Calculations on the clean TiC(100) surface with an adsorbed Al_4 cluster (lowest-energy flat-lying configuration) with r2SCAN+rVV10 yield a minimum Al–Al distance within the cluster of 2.59 Å, a nearest-neighbor distance to a surface C atom of 1.99 Å, a net spin magnetization of the cluster by Hirshfeld partitioning of 0.0 μ_B and an E_adh (vs. isolated cluster at its as-adsorbed geometry, positive if bound) of 8.72 eV. With DFT (PBEsol), we obtain for the clean RuO2(110) surface with an adsorbed Al_5 cluster (energetically best mounded or standing shape) (remark: the slab's magnetism may be an artefact) a minimum Al–Al distance within the cluster of 2.47 Å, a nearest-neighbor distance to a surface O atom of 1.76 Å, a net spin magnetization of the cluster by Hirshfeld partitioning of 0.0 μ_B and an E_adh (vs. isolated cluster at its as-adsorbed geometry, positive if bound) of 14.32 eV.